SiMe3(OEt) adsorbed on α-cristobalite SiO2(101) with 2.4 OSiMe3 and 2.4 OH per nm², non-dissociative adsorption, θ = 0.61 nm⁻²
functional: HSE06-D3//r2SCAN+rVV10
remark: not checked against measurements; distant slab atoms move, so it may depend on the cell's size; one of several forms of this termination
E_slab+ads − E_slab − E_ads,free: -0.61 eV